rVV10 predicts that Hf2ZrS4Te2 (C2/m) has a calculated band gap Eg of 0.0 eV.